DFT results

Q: What does r2SCAN+U give for FeScIn2O6 (space group R3)?
A: The specific heat capacity at constant volume c_V (T = 298 K) is 0.458 J/(g K).

Task: estimate the r2SCAN+rVV10 result for C₁₀H₁₀MnN₈O₆ (space group P1̄, #2).
Answer: specific heat capacity at constant volume c_V (T = 298 K) 0.924 J/(g K)

Q: What does r²SCAN give for CaOSZn (space group Cmc2₁, #36)?
A: The specific heat capacity at constant volume c_V (T = 298 K) is 0.562 J/(g K).

Task: estimate the r²SCAN result for F₃Sc (space group R3̄c, #167).
Answer: specific heat capacity at constant volume c_V (T = 298 K) 0.819 J/(g K)

Q: What does r²SCAN give for Ca₃F₃N (space group Pm3̄m, #221)?
A: The specific heat capacity at constant volume c_V (T = 298 K) is 0.796 J/(g K).

Task: estimate the r²SCAN result for shimazakiite-4O (B₂Ca₂O₅).
Answer: specific heat capacity at constant volume c_V (T = 298 K) 0.791 J/(g K)

Task: estimate the r²SCAN result for Ga₂GeSe (space group I4̄2d, #122).
Answer: specific heat capacity at constant volume c_V (T = 298 K) 0.322 J/(g K)

Q: What does r²SCAN give for As₂CuMg₂O₈ (space group P1̄, #2)?
A: The specific heat capacity at constant volume c_V (T = 298 K) is 0.593 J/(g K).

Task: estimate the r2SCAN+U result for Al₄Mn₃O₁₂Y (space group Im3̄, #204).
Answer: specific heat capacity at constant volume c_V (T = 298 K) 0.625 J/(g K)

Q: What does r²SCAN give for MnS₁₄Si₂Y₆ (space group P3, #143)?
A: The specific heat capacity at constant volume c_V (T = 298 K) is 0.467 J/(g K).

Task: estimate the r2SCAN+rVV10 result for Cu₂GaInTe₄ (space group I4̄2m, #121).
Answer: specific heat capacity at constant volume c_V (T = 298 K) 0.234 J/(g K)

Q: What does r2SCAN+U+rVV10 give for CoMn₅O₁₂ (space group C2/m, #12)?
A: The specific heat capacity at constant volume c_V (T = 298 K) is 0.578 J/(g K).

Q: What does r²SCAN give for Ba7Rh(BO3)6 (space group R-3)?
A: The specific heat capacity at constant volume c_V (T = 298 K) is 0.392 J/(g K).

Q: What does r2SCAN+rVV10 give for MgTe₂Zn (space group R3m, #160)?
A: The specific heat capacity at constant volume c_V (T = 298 K) is 0.275 J/(g K).

Task: estimate the r²SCAN result for CaMgO₇P₂ (space group P1̄, #2).
Answer: specific heat capacity at constant volume c_V (T = 298 K) 0.749 J/(g K)

Task: estimate the r2SCAN+U result for GaAlVF6 (space group P312).
Answer: specific heat capacity at constant volume c_V (T = 298 K) 0.705 J/(g K)